Calculated properties

| Formula | Symmetry | Theory | Atomic volume [A^3/atom] |
|---|---|---|---|
| MoSnSSe3 | Cm | rev-vdW-DF2 | 23.2 |
| VRu₇ | P6̄m2 | r2SCAN+rVV10 | 13.3 |